{"compound": "ScCoCuIn", "space_group": "F4̄3m", "system": "(110) surface, 6.6 Å film", "method": "N12", "work function [eV]": 3.71}
{"compound": "Au₂ZnGa₂", "space_group": "P6₃/mmc", "system": "Ag at the Au position, 1 in 12", "method": "r2SCAN+SOC", "density of states within about 0.4 eV of the Fermi level [states/eV per atom]": 0.339}
{"compound": "Ba₂MnPt₃Sn₄", "space_group": "P4̄m2", "system": "neutral Mn antisite on the Pt site (5-fold site), 30-atom cell", "method": "BEEF-vdW", "density of states within about 0.4 eV of the Fermi level [states/eV per atom]": 0.568, "spin polarisation near the Fermi level [%]": -6.73, "net spin moment of the cell [μB]": 14.64, "largest spin moment on one atom [μB]": 3.708}
{"compound": "In₄P₂AsSb", "space_group": "Cm", "system": "Si at the As position (site 2 of 2), 1 in 4", "method": "SG4", "theoretical gap between filled and empty levels [eV]": 0.000}
{"compound": "1T-Li₂NiO₂", "system": "(0001) surface, 9.9 Å film", "method": "WC", "electron affinity [eV]": 1.04}
{"compound": "Hf₃ZrO₂", "space_group": "Imma", "method": "MACE-MPA-0 (machine-learned potential)", "volume [Å³/atom]": 15.6}
{"compound": "NbCoSi", "space_group": "P4/nmm", "method": "r²SCAN", "lattice constant a [Å]": 3.595, "lattice constant c [Å]": 6.199, "density [g/cm³]": 7.458, "mean distance to the nearest neighbour [Å]": 2.402, "shortest distance between two atoms [Å]": 2.283}
{"compound": "neptunium dodecaboride (NpB₁₂)", "space_group": "Fm3̄m", "system": "(001) surface, 3.7 Å film", "method": "PBEsol+SOC", "surface energy [J/m2]": 4.05}